Computed values

When the gas-phase reaction CoCp(CO)2 + Si(NH2)4 → Co(NHSi(NH2)3)(CO)2 + CpH (second reactant: a molecular model of an amino group; surface modeled: silicon nitride) is calculated with transition-state theory with Eckart tunneling on r²SCAN-D4//ωB97X-D3(BJ) (remark: not checked against measurements; another of the model's groups binds in the highest saddle, which may lie too low; needs a change of spin, so may be far slower), the log10 of the rate constant in cm³ molecule⁻¹ s⁻¹ (100 °C, triplet path, high-pressure limit) is -35.1, the log10 of the rate constant in cm³ molecule⁻¹ s⁻¹ (200 °C, triplet path, high-pressure limit) is -30.7, the log10 of the rate constant in cm³ molecule⁻¹ s⁻¹ (300 °C, triplet path, high-pressure limit) is -27.8 and the log10 of the rate constant in cm³ molecule⁻¹ s⁻¹ (400 °C, triplet path, high-pressure limit) is -25.7.
When WO2Cl2 + NH3 → WO(NH2)(OH)Cl2 (addition, gas phase) is calculated with transition-state theory with Eckart tunneling on CCSD(T)//ωB97X-D3(BJ) (remark: not checked against measurements; may be far slower at low pressure; its basis overbinds saddles with such heavy atoms, so the barrier is probably too low), the log10 of the rate constant in cm³ molecule⁻¹ s⁻¹ (100 °C, high-pressure limit) is -24.2, the log10 of the rate constant in cm³ molecule⁻¹ s⁻¹ (200 °C, high-pressure limit) is -22.1, the log10 of the rate constant in cm³ molecule⁻¹ s⁻¹ (300 °C, high-pressure limit) is -20.6 and the log10 of the rate constant in cm³ molecule⁻¹ s⁻¹ (400 °C, high-pressure limit) is -19.5.
When AlH(CH3)2 + BCl3 → AlH(CH3)Cl + BCl2CH3 (gas-phase ligand exchange) is calculated with transition-state theory with Eckart tunneling on PBE0-D3(BJ)//ωB97X-D3(BJ) (remark: not checked against measurements; overstated, as the saddle lies below the reactants), the log10 of the rate constant in cm³ molecule⁻¹ s⁻¹ (100 °C, high-pressure limit) is -15.2, the log10 of the rate constant in cm³ molecule⁻¹ s⁻¹ (200 °C, high-pressure limit) is -15.1, the log10 of the rate constant in cm³ molecule⁻¹ s⁻¹ (300 °C, high-pressure limit) is -14.9 and the log10 of the rate constant in cm³ molecule⁻¹ s⁻¹ (400 °C, high-pressure limit) is -14.8.
When TaF5 + Al(CH3)3 → Ta(CH3)F4 + Al(CH3)2F (gas-phase ligand exchange) is calculated with transition-state theory with Eckart tunneling on PBE0-D3(BJ)//ωB97X-D3(BJ) (remark: not checked against measurements; in ωB97M-V at 300 °C it's limited by collisions, so only an upper bound; overstated, as the saddle lies below the reactants), the log10 of the rate constant in cm³ molecule⁻¹ s⁻¹ (100 °C, high-pressure limit) is -9.5, the log10 of the rate constant in cm³ molecule⁻¹ s⁻¹ (200 °C, high-pressure limit) is -9.5, the log10 of the rate constant in cm³ molecule⁻¹ s⁻¹ (300 °C, high-pressure limit) is -9.6 and the log10 of the rate constant in cm³ molecule⁻¹ s⁻¹ (400 °C, high-pressure limit) is -9.9.